Computed values

1. tetragonal O6Ra2TiU [I4/mmm]: r²SCAN+U Vzz(Ra) -1.31 ×10²¹ V/m², ηQ(Ra) 0.05, Vzz(Ti) 2.95 ×10²¹ V/m², ηQ(Ti) 0.02, abs(CQ) for Ti 17.6 MHz, highest Ti NQR frequency 3.78 MHz
2. tetragonal AsCoRh [P4/nmm]: r²SCAN Vzz(As) -5.21 ×10²¹ V/m², ηQ(As) 0.07, abs(CQ) for As 39.2 MHz, highest As NQR frequency 19.6 MHz
3. orthorhombic BaCuO5Sm2 [Pnma]: r²SCAN+U average Bader volume of Ba 23.4 Å³, average Bader volume of Sm 14.7 Å³, average Bader volume of Cu 10.0 Å³, average Bader volume of O 13.4 Å³
4. CuSbTe [Pnma]: r²SCAN+rVV10 K/μ 2.36, longitudinal elastic wave velocity (vl) 3.72 km s⁻¹, shear sound velocity 1.94 km s⁻¹, Debye velocity 2.17 km s⁻¹, θ_Debye 213 K, lower limit of lattice thermal conductivity 0.46 W/m-K
5. PrAuSn [P63/mmc]: r²SCAN hyperbolic window width 0.00 eV, average interband ε₂ between 800 and 2500 nm 34
6. orthorhombic PdPtRhSc [Pmmm]: r²SCAN average interband ε₂ between 800 and 2500 nm 36
7. tetragonal La2Th [I4/mmm]: r²SCAN La 5d orbital occupancy per atom 2.3, mean energy of the filled lanthanum 5d states measured from the Fermi level -1.09 eV, La 4f orbital occupancy per atom 0.1, mean energy of the filled lanthanum 4f states measured from the Fermi level -0.78 eV, Th 6d orbital occupancy per atom 2.9, mean energy of the filled thorium 6d states measured from the Fermi level -1.29 eV
8. orthorhombic PaPdS3Tl [Cmcm]: r²SCAN+rVV10 Tl 6s orbital occupancy per atom 1.9, barycentre of the filled part of the Tl 6s band referenced to the valence band edge Ev -4.80 eV, Tl 6p orbital occupancy per atom 0.9, Pd 4d orbital occupancy per atom 9.1, barycentre of the filled part of the Pd 4d band referenced to the valence band edge Ev -2.52 eV, Pa 6d orbital occupancy per atom 2.8
9. tetragonal NbRh5Sc4 [P4/mmm]: r²SCAN L* 74, redness (a*) 5, CIELAB b* 15, CIELAB chroma 16
10. monoclinic CeK2SrTe4 [P2/m]: r²SCAN+rVV10 shifted to the HSE06 gap long-wavelength index of refraction 2.50, clamped-ion dielectric permittivity ε(∞) 6.26, refractive index at 589 nm 3.03, static electronic birefringence 0.262, Δn(589 nm) 0.347, direct optical absorption onset E_onset at 1 μm⁻¹ 1.60 eV
11. monoclinic IrO8S2 [C2/m]: HSE computed Eg 1.53 eV
12. triclinic C15H11MnN12 [P-1]: r²SCAN+rVV10 net magnetic moment μ 0.10 μ_B/atom
13. hexagonal Sc3Si5 [P-62m]: r²SCAN elastic tensor component C11 204 GPa, elastic tensor component C12 49.4 GPa, elastic tensor component C13 55.8 GPa, elastic tensor component C33 185 GPa, elastic tensor component C44 86.3 GPa
14. monoclinic Br7CrTl4 [C2/m]: r²SCAN+U+rVV10 E_form -0.92 eV atom⁻¹
15. triclinic C16H13IOSe [P-1]: r²SCAN+rVV10 average Bader charge of C 0.00 e, average Bader charge of H 0.05 e, average Bader charge of O -1.14 e, average Bader charge of Se 0.30 e, average Bader charge of I 0.18 e
16. monoclinic Ac5Bi2ClO10 [C2/m]: r²SCAN E_form -3.00 eV atom⁻¹
17. triclinic C24H40FeN2O4 [P-1]: r²SCAN+rVV10 E_form -0.25 eV atom⁻¹
18. Eu2AgTe4 [P-4m2]: r²SCAN+rVV10 Eu magnetic moment 6.79 μB
19. tetragonal Ba2Rh4SbSn3 [P-4m2]: r²SCAN total spin magnetic moment with spin-orbit coupling 0.25 μB per formula unit
20. monoclinic AcBaMnN4 [P2_1/m]: r²SCAN Vzz(Ba) 9.18 ×10²¹ V/m², ηQ(Ba) 0.50, abs(CQ) for Ba 52.4 MHz, highest Ba NQR frequency 27.3 MHz, Vzz(Mn) -1.78 ×10²¹ V/m², ηQ(Mn) 0.18
21. orthorhombic ordered CrSI0.5Br0.5 [Pmm2]: r²SCAN+rVV10 shifted to the HSE06 gap long-wavelength index of refraction 2.71, clamped-ion dielectric permittivity ε(∞) 7.37, refractive index at 589 nm 3.15, static electronic birefringence 0.383, Δn(589 nm) 0.737, direct optical absorption onset E_onset at 1 μm⁻¹ 1.58 eV
22. orthorhombic AuCa2Sb [Amm2]: r²SCAN+rVV10 abs. cross section per particle volume (small sphere in water, 400–700 nm) 11 μm²/μm³, abs. cross section per particle volume (small sphere in water, 700–1350 nm) 3.7 μm²/μm³
23. orthorhombic LiN4NbSc2 [Fmm2]: r²SCAN shifted to the HSE06 gap index of refraction along a at a wavelength of 589 nm 3.36, refractive index along the b axis at 589 nm 3.10, c-axis refractive index at 589 nm 3.17
24. tetragonal La2Pd3Si4Zn [P-4m2]: r²SCAN Vzz(La) 5.22 ×10²¹ V/m², ηQ(La) 0.59, abs(CQ) for La 26.0 MHz, highest La NQR frequency 5.37 MHz, Vzz(Zn) -2.80 ×10²¹ V/m², ηQ(Zn) 0.00